{"formula": "CsAu3O2", "sg": "P-3m1, trigonal", "xc": "PBEsol+U", "remark": "doubtful: it relaxed to a cell whose proportions differ from the given one's by over 8%", "incompressibility [GPa]": 17}
{"formula": "Cu3In2AlO6", "sg": "C2/m, monoclinic", "xc": "PBEsol", "incompressibility [GPa]": 146}
{"formula": "AuZn3", "sg": "Pm-3m, cubic", "case": "on the lattice of AuCu3", "xc": "r²SCAN", "incompressibility [GPa]": 219}
{"formula": "W2C", "sg": "Pnnm, orthorhombic", "xc": "PBEsol", "incompressibility [GPa]": 356}
{"formula": "SnCdGe2As4", "sg": "Cm, monoclinic", "xc": "PET-OMat-S (machine-learned potential)", "incompressibility [GPa]": 26}
{"formula": "wurtzite ZnTe", "sg": "P6_3mc, hexagonal", "xc": "LDA", "incompressibility [GPa]": 55, "experiment": "ZnTe (F-43m): bulk modulus 52 GPa"}
{"formula": "CoCu3", "sg": "Pmmm, orthorhombic", "xc": "PET-OMat-S (machine-learned potential)", "incompressibility [GPa]": 154}
{"formula": "zinc-blende HgSe", "sg": "F-43m", "xc": "PBE+U", "incompressibility [GPa]": 42, "experiment": "bulk modulus 48.3 GPa"}
{"formula": "InCo2Sb", "sg": "P-6m2", "xc": "SevenNet-0 (machine-learned potential)", "remark": "doubtful: it relaxed to a cell whose proportions differ from the given one's by over 8%", "incompressibility [GPa]": 118}
{"formula": "ReO3-type WO3", "xc": "r2SCAN+SOC", "incompressibility [GPa]": 256, "experiment": "WO3 (P21/c): bulk modulus 27 GPa"}
{"formula": "Pd2InSn", "sg": "P4/mmm, tetragonal", "xc": "PET-OMat-S (machine-learned potential)", "incompressibility [GPa]": 100}
{"formula": "NiGe", "sg": "Pm-3m, cubic", "xc": "PBE", "incompressibility [GPa]": 134}
{"formula": "SnHfSi2O8", "sg": "Pmmm, orthorhombic", "xc": "PBE", "incompressibility [GPa]": 214}
{"formula": "SrPt3O6", "sg": "Cmmm, orthorhombic", "xc": "MACE-MPA-0 (machine-learned potential)", "incompressibility [GPa]": 166}
{"formula": "L12 TiPd3", "xc": "PET-OMat-S (machine-learned potential)", "incompressibility [GPa]": 168}
{"formula": "MgCdSe2", "sg": "P3m1", "xc": "PET-OMAD-S (machine-learned potential)", "incompressibility [GPa]": 47}
{"formula": "Ba3Zr2SnO9", "sg": "P4/mmm, tetragonal", "xc": "MACE-MPA-0+D3(BJ) (machine-learned potential)", "incompressibility [GPa]": 149}
{"formula": "IrPd2NiSi2", "sg": "P3m1, trigonal", "xc": "PET-OMat-S (machine-learned potential)", "incompressibility [GPa]": 150}
{"formula": "Ga3P2As", "sg": "P3m1", "xc": "PBEsol", "incompressibility [GPa]": 80}
{"formula": "zinc-blende Si0.5Ge0.5", "xc": "r²SCAN", "incompressibility [GPa]": 84}
{"formula": "CdI2-type ZrSe2", "xc": "rev-vdW-DF2", "incompressibility [GPa]": 33}
{"formula": "MnCu3N", "sg": "P4/mmm", "xc": "SevenNet-l3i5 (machine-learned potential)", "remark": "not the ground state", "incompressibility [GPa]": 185}